First-principles data

formula; symmetry; case; method; remark; A_iso(⁶⁹Ga) [MHz]; ⁶⁹Ga anisotropic hyperfine parameter b (A∥ = a + 2b) [MHz]
gallium nitride; -; Mn-for-Ga substitution, charge -1, spin 5/2, about C3v symmetry, nucleus: Ga with 4 N at 1.95 Å, 5.18 Å from the atom with the most spin; HSE; the isotropic part lacks core polarization; 1.83; 0.24
IGZO; No. 10; interstitial O, Ga and Zn ordered in rows, charge +1, spin 1/2, about Cs symmetry, nucleus: Ga with 5 O at 1.87 to 2.04 Å, 2.04 Å from the atom with the most spin; r²SCAN on HSE06 geometries; "the state is in doubt; the isotropic part lacks core polarization; in a test radical the isotropic part was over 25% off the all-electron value"; -16.2; -0.29
gallium arsenide; -; P-for-Ga substitution, charge +1, spin 1/2, about C3v symmetry, nucleus: Ga with 4 As at 2.45 to 2.46 Å, 6.16 Å from the atom with the most spin, mean of 6 alike; HSE; the isotropic part lacks core polarization; 44.9; 1.36
bixbyite indium oxide; No. 206; complex of an In-site vacancy and a Ga-for-In substitution, charge 0, spin 1/2, on the In site with 6 O at a mean 2.19 Å and the In site with 6 O at a mean 2.19 Å, about C1 symmetry, nucleus: Ga with 5 O at 1.88 to 2.12 Å, part of the defect, 3.3 Å from the atom with the most spin; DD-PBE0 on HSE06 geometries; the isotropic part lacks core polarization; -1.49; 0.30
beta-gallium oxide; No. 12; complex of an O-site vacancy and a N-for-O substitution, charge +2, spin 1/2, on the O site with 4 Ga at a mean 2.01 Å and the O site with 3 Ga at a mean 1.87 Å, about C1 symmetry, nucleus: Ga with 4 O at 1.85 to 2.08 Å and 1 N at 1.93 Å, 1.93 Å from the atom with the most spin; DD-PBE0 on HSE06 geometries; the isotropic part lacks core polarization; -127; 3.72
rutile SnO2; P42/mnm; Ga on Sn's site, charge 0, spin 1/2, about C2v symmetry, nucleus: Ga with 6 O at 1.90 to 2.20 Å, part of the defect, 2.2 Å from the atom with the most spin; PBEsol on HSE06 geometries; the isotropic part lacks core polarization; -34.4; 0.22
gallium phosphide; -; H interstitial, charge 0, spin 1/2, about C3v symmetry, nucleus: Ga with 4 P at 2.36 Å, 3.87 Å from the atom with the most spin, mean of 3 alike; HSE; "this charge is never the stable one; the isotropic part lacks core polarization"; 60.5; 3.52